Simulation summary

Task: estimate the HSE06+MBD-FI (on r²SCAN+rVV10's structures) result for PbSnS2 [Pmc21] (scheme: MBD-FI, parts: layers).
Answer: exfoliation energy E$_{exf}$ from HSE06 with the MBD-FI dispersion correction 31.8 meV/Å²

Q: What does HSE06+MBD-FI (on r²SCAN+D4's structures) give for Ta$_2$Se [P4/nmm] (scheme: MBD-FI, parts: layers)?
A: The exfoliation energy E$_{exf}$ from HSE06 with the MBD-FI dispersion correction is 36.0 meV/Å².

Q: What does HSE06+MBD-FI (on r²SCAN+D4's structures) give for As2O3 [P21] (scheme: MBD-FI, parts: layers)?
A: The exfoliation energy E$_{exf}$ from HSE06 with the MBD-FI dispersion correction is 11.22 meV/Å².

Q: What does HSE06+MBD-FI (on r²SCAN+D4's structures) give for β-ZrNBr (scheme: MBD-FI, parts: layers)?
A: The exfoliation energy E$_{exf}$ from HSE06 with the MBD-FI dispersion correction is 14.5 meV/Å².

Q: What does HSE06+MBD-FI (on r²SCAN+U+rVV10's structures) give for CrOF [Pmmn] (scheme: MBD-FI, parts: layers)?
A: The exfoliation energy E$_{exf}$ from HSE06 with the MBD-FI dispersion correction is 21.8 meV/Å².

Task: estimate the HSE06+MBD-FI (on r²SCAN+rVV10's structures) result for CrGeTe3 [R-3] (scheme: MBD-FI, parts: layers).
Answer: exfoliation energy E$_{exf}$ from HSE06 with the MBD-FI dispersion correction 16.4 meV/Å²

Q: What does HSE06+MBD-FI (on r²SCAN+D4's structures) give for ZrOTe [P4/nmm] (scheme: MBD-FI, parts: layers)?
A: The exfoliation energy E$_{exf}$ from HSE06 with the MBD-FI dispersion correction is 22.8 meV/Å².

Task: estimate the HSE06+MBD-FI (on r²SCAN+D4's structures) result for I-Cu$_2$MoS$_4$ (scheme: MBD-FI, parts: layers).
Answer: exfoliation energy E$_{exf}$ from HSE06 with the MBD-FI dispersion correction 19.3 meV/Å²